compound & case & theory & remark & result \\
\hline
amorphous indium zinc oxide with an atomic In:Zn ratio of 5:1 & In atom (bonded to 4 O and 1 H; to 5 O without the defect; 2.24 Å from the defect) at an O vacancy holding one H (charge +1; as H on metal; the missing O was bonded to 4 In; nearest metals In at 2.0 Å, In at 2.4 Å, In at 2.4 Å, In at 2.9 Å and In at 3.4 Å) & HSE06 on r²SCAN geometries & such values missed their lab check, which had only other elements; a learned potential made the glass; the sign means little, as η is near 1 & ¹¹⁵In NQCC (C_Q) -268 MHz \\
amorphous In-Ga-Zn oxide (In:Ga:Zn = 3:2:1) & In atom (bonded to 5 O and 1 H; to 6 O without the defect; 1.90 Å from the defect) at interstitial H (charge -1; as H on metal; nearest metals In at 1.8 Å, In at 1.9 Å, Zn at 3.0 Å, In at 3.2 Å and Ga at 3.2 Å) & HSE06 on r²SCAN geometries & such values missed their lab check, which had only other elements; a learned potential made the glass; usually not the lowest form at this charge; includes a lasting rearrangement of the glass & ¹¹⁵In NQCC (C_Q) 213 MHz \\
amorphous indium zinc oxide with an atomic In:Zn ratio of 2:1 & In atom (bonded to 5 O; to 6 O without the defect; 2.42 Å from the defect) at an O vacancy holding two H (charge +2; as one H on metal and a hydroxyl; the missing O was bonded to 4 In; nearest metals In at 1.9 Å, In at 2.4 Å, In at 2.5 Å, In at 2.9 Å and Zn at 3.5 Å) & HSE06 on r²SCAN geometries & such values missed their lab check, which had only other elements; a learned potential made the glass & ¹¹⁵In NQCC (C_Q) 178 MHz \\
amorphous mixed oxide of indium, gallium and zinc in the atomic proportions 3:1:1 & In atom (bonded to 6 O; 3.95 Å from the defect) at interstitial H (charge -1; as H on metal; nearest metals Zn at 1.6 Å, In at 1.9 Å, In at 2.3 Å, Zn at 3.0 Å and Zn at 3.5 Å) & r²SCAN & such values missed their lab check, which had only other elements; a learned potential made the glass; usually not the lowest form at this charge & ¹¹⁵In NQCC (C_Q) -130 MHz; η$_Q$ 0.71 \\